Simulation summary

crystal	case	functional	remark	integral formation energy per adsorbate at 5.6 nm⁻², CH<sub>4</sub>(g)/H<sub>2</sub>(g) references [eV]
an adlayer of EtCp on Al-terminated RuAl(100)	1.61 nm² cell	RPBE//rev-vdW-DF2	not checked against measurements	9.20